Calculated properties

| crystal | system | functional | remark | result |
|---|---|---|---|---|
| Al(111) clean surface | reaction BH3 → BH2* + H* (dissociative adsorption), surface cell area 1.10 nm² | rev-vdW-DF2//r2SCAN+rVV10 | r2SCAN+rVV10 missed its lab check on barriers | activation energy from the adsorbed state 1.18 eV; transition state energy with respect to the isolated reactants -0.28 eV; reverse barrier 0.38 eV |
| one Hf atom on an unsupported 1H-MoS₂ monolayer in which a single Mo is replaced with Re | as-landed position, N_sheet = 81 with PBC | r2SCAN+rVV10 | - | highest occupied molecular orbital (HOMO) energy with respect to the vacuum on the atom's side of the sheet -4.49 eV; lowest unoccupied molecular orbital (LUMO) energy with respect to the vacuum on the atom's side of the sheet -4.14 eV |